According to Boltzmann equation in PET-MAD, on a structure that the potential relaxed and DFT didn't, Ba3LaAlGeO8 (Pc) (temperature: 300) has a wave-like tunneling fraction of κ_L at 300 K from the Boltzmann transport equation with a machine learning potential of 33.19 %, a four-phonon scattering fraction for heat-carrying phonons at 300 K (BTE, MLIP) of 8.5 %, a phonon mean-free-path at a normalised accumulated thermal conductivity of 0.5 at 300 K (Peierls–Boltzmann equation, ML interatomic potential) of 10.8 nm, a κ_L along a at 300 K (MLIP, BTE) of 1.20 W/m·K, a bb component of the lattice thermal conductivity tensor at 300 K (BTE with MLIP force constants) of 1.39 W/m·K and a MLIP-based BTE lattice thermal conductivity along c at 300 K of 1.14 W/m·K. At the Boltzmann equation in PET-MAD, on a structure that the potential relaxed and DFT didn't level, Be2TeSe (P-4m2) (temperature: 300) shows a wave-like tunneling fraction of κ_L at 300 K from the Boltzmann transport equation with a machine learning potential of 0.40 %, a four-phonon scattering fraction for heat-carrying phonons at 300 K (BTE, MLIP) of 6.6 %, a phonon mean-free-path at a normalised accumulated thermal conductivity of 0.5 at 300 K (Peierls–Boltzmann equation, ML interatomic potential) of 126.6 nm, a κ_L along a at 300 K (MLIP, BTE) of 44.28 W/m·K, a bb component of the lattice thermal conductivity tensor at 300 K (BTE with MLIP force constants) of 44.28 W/m·K and a MLIP-based BTE lattice thermal conductivity along c at 300 K of 23.04 W/m·K.